reaction Mo(CH2CHCH2)Cp(CO)* → Mo(CH2CHCH2)(Cp)* + CO* on Mo(110); rev-vdW-DF2 (remark: this method missed its lab check); barrier height from the adsorbed reactant to the transition state: 0.78 eV
rearranged form of bare β-Ga2O3(010), after adsorbing 0.7 HF per nm², reaction HF(g) → HF(surface, split or whole), 1.37 nm² cell; HSE06//r2SCAN+rVV10 (remark: not checked against measurements; a rebuilt layer, which a real surface needn't reach); average reaction energy from zero to this coverage: -2.24 eV
the gas-phase reaction Li(OEt) → Li(OH) + C2H4; transition-state theory on ωB97M-V//PBE0-D3(BJ) (remark: not checked against measurements); lg(k∞/s⁻¹) at T = 200 °C: -13.4; lg(k∞/s⁻¹) at T = 300 °C: -8.7; lg(k∞/s⁻¹) at T = 400 °C: -5.3
the aqueous equilibrium [Ti(OH)4(H2O)2] + C3H4O4 ⇌ [TiO(C3H2O4)(H2O)3] + 2 H2O, ligand, in any protonation state: malonate; PBE0-D3(BJ)/SMD//B3LYP-D4 with no outer waters (remark: not checked against measurements, and ωB97M-V/SMD's mean absolute error on binding constants is 8.1 log units); log10(K_eq) at T = 25 °C: 8.6
gaseous NiCl(NH2), name: amidochloronickel; ωB97M-V//ωB97X-D3(BJ) (remark: a ground state's spin is unsure; spin-contaminated); ΔE for cation relaxation from the neutral equilibrium structure: -0.22 eV
quartz (SiO₂) [P3₂21], Zn atom occupying a Si lattice site (Zn_Si), charge -1, spin 1/2, about C2 symmetry, nucleus: O with 2 Si at 1.61 to 1.62 Å, 2.69 Å from the atom with the most spin, mean of 2 alike; r2SCAN on HSE06 geometries; ¹⁷O NQCC: -5.13 MHz; N↑ − N↓ in the atom's Voronoi cell: 0.008 electrons
amorphous InGaZnO4, H atom (of a hydroxyl; nearest O at 0.981 and 1.80 Å; its O has Ga at 2.02 Å (which has 6 O), In at 2.23 Å (5 O), In at 2.48 Å (5 O)) at interstitial H (charge +1; as a hydroxyl; nearest metals In at 2.3 Å, Ga at 2.4 Å, In at 2.5 Å, Ga at 2.6 Å and Ga at 2.9 Å); r2SCAN (remark: such values missed their lab check, which had only other elements; a learned potential made the glass); NQCC C_Q for ²H: 0.241 MHz; EFG tensor asymmetry: 0.04
dissociative electron ionisation of isolated Co(C₂H₄) (products: Co, C₂H₄⁺, 2 e⁻); PBE0-D3(BJ)//ωB97X-D3(BJ) (remark: not checked against measurements; a ground state's spin is unsure); 0 K thermochemical threshold energy: 10.99 eV
gas-phase reaction Zn(NMe2)(OiPr) → Zn(NMe2) + OiPr; PBE0-D3(BJ) (remark: not checked against measurements); reaction enthalpy for bond cleavage at 298 K: 344.0 kJ mol⁻¹; reaction entropy at a temperature of 298 K and a pressure of 1 bar: 170 J/(mol K)
Ru(CH3NC(CH3)NCH2)(Me-amd)(CO)2 adsorbed on Ru(10-11), Me-amd: N,N'-dimethylacetamidinate; rev-vdW-DF2; shortest ruthenium-ruthenium bond from adsorbate to surface: 2.79 angstrom; d_min(C–Ru), adsorbate C to surface Ru: 2.01 angstrom; d_min(N–Ru), adsorbate N to surface Ru: 2.06 angstrom; max. Ru-N bond length (adsorbate): 2.11 angstrom; max. C-N bond length (adsorbate): 1.48 angstrom; longest C-C bond length in the adsorbate: 1.53 angstrom
N dangling bond (backed by three Ga) near the interface of Si₃N₄ on the polar faces of GaN, 0.9 Å into the GaN from interface 2, the N face, (000-1), of GaN against Si3N4, total charge 0, reaction: N• + H2 → N-H + H; HISS (remark: one path at one site in one model; the released atom ends up bonded, not free; not checked against measurements); energy at the top of the minimum-energy path relative to the unreacted neutral dangling bond and isolated H₂: 0.84 eV; energy of the final state with respect to the neutral dangling bond plus free H₂: -0.36 eV; reaction energy for infinitely separated reactants and products: -0.30 eV
freestanding (010)-oriented ZrO₂ thin film 3 cation layers thick, cut from the ferroelectric orthorhombic Pca2_1 phase, polar axis c, bare; r2SCAN+rVV10 (remark: not checked against measurements; it may have no barrier to the lower form; only metastable); normalised mid-film polar displacement δ/δ_bulk along the bulk displacement direction: 76 %; magnitude of the in-plane cation–anion polar displacement at the film center: 0.224 angstrom; magnitude of the cation off-centring relative to the anions, perpendicular to the surface, at the centre of the film: 0.021 angstrom
clean (101̄0)-oriented AlN surface, C atom (bonded to H and 2 C, and to Al of the surface; one of 2 alike) of intact adsorbed RuCp2, coverage 1.08 per nm²; r2SCAN ΔSCF on r2SCAN+rVV10 geometries (remark: its lab check passed, but had no case like this; partly dissociated, with a bond stretched by over 18%); C 1s binding energy (referenced to the vacuum level of the adsorbate-free surface, calibrated to one measured line): 289.46 eV
a-InZnO (In:Zn = 1:1), O atom (bonded to 2 In and 2 Zn; 2.77 Å from the defect) at an O vacancy holding one H (charge -1; as H on metal; the missing O was bonded to 2 In and 1 Zn; nearest metals In at 1.6 Å, In at 1.8 Å, Zn at 2.3 Å, In at 3.2 Å and In at 3.3 Å); r2SCAN (remark: not checked against measurements; a learned potential made the glass; the structure isn't a minimum in HSE06; it may ionize in a larger cell; metals trap two of the electrons, and in HSE06 such forms are almost never as stable as charge +1; without the cell's charged background, about 0.2 eV higher per unit of positive charge; with the core hole its sign may differ); initial-state O 1s core-level binding energy shift relative to the O average in the defect-free film: -0.32 eV; initial-state chemical shift of the O 1s XPS binding energy from the same atom's defect-free value: 0.13 eV
beta-Si₃N₄ [P6₃/m], Fe atom occupying a Si lattice site (Fe_Si), charge -2, 4 unpaired electrons; r2SCAN; iron–nitrogen distance for the 2 closest nitrogen neighbors: 1.94 angstrom; Fe–N bond-stretching force constant (2 nearest N neighbours): 9.1 eV/Å²; Fe–N distance (3rd nearest N atom): 1.94 angstrom; Fe–N bond-stretching force constant k (3rd closest N atom): 10.1 eV/Å²; Fe–N distance (4th nearest N atom): 1.96 angstrom; spring constant along the line from iron to the 4th closest nitrogen atom: 8.3 eV/Å²
GaN(0001) surface with 3/4 ML OH and 1/4 ML H₂O atop Ga, after substitution of Cl for 1.0 OH per nm², 1.05 nm² cell; r2SCAN+rVV10 (remark: the polar slab has an unscreened field; the starting surface has a lower form); mean atoms-in-molecules (AIM) charge by Bader partitioning for added Cl with Ga coordination number 1: -0.65 e; average Cl-Ga distance for added Cl with 1 bonded Ga neighbors: 2.206 angstrom